| compound | symmetry | method | remark | mean Hg–neighbor distance (2 nearest neighbors) [Å] |
|---|---|---|---|---|
| KRb3Hg2O4 | Amm2 | DFT (PBE) | doubtful | 1.984 |